DFT results

(0001) surface of α-quartz (SiO2) with 9.7 geminal silanol groups per nm², surface O atom (bonded to H, and to C of the adsorbate; accepting an H bond from O, donating an H bond to O; 0.6 Å above the adsorbate-free surface's top heavy atom) beside reacted CH2 (turned into CH3O (with OH from the slab, on Si)), adsorbed at a surface density of 0.70 × 10¹⁴ per cm² by r²SCAN+rVV10 (remark: other products may be lower) => interatomic distance between bonded O and H atoms 0.97 Å, O–C bond length to the adsorbate 1.43 Å, hydrogen-bond distance from the donated H to the O acceptor 1.88 Å, H···A distance as acceptor A in O–H···A 1.61 Å